Ca2NF in I41/amd, (101) surface, atoms: as cut
functional: r²SCAN
semilocal ionisation energy: 2.47 eV
semilocal electron affinity: 0.26 eV

orthorhombic rhodium iridium arsenide (Rh5IrAs3) in #44
functional: r²SCAN
volume: 15.4 Å³/atom

Cs2BeAlTiO4(AsO4) in P21
functional: r²SCAN
magnetic moment: 0.00 μB/atom

hexagonal nickel cobalt selenide (Ni2Co2Se5) in #194
functional: r2SCAN+rVV10
formation energy: -0.29 eV/atom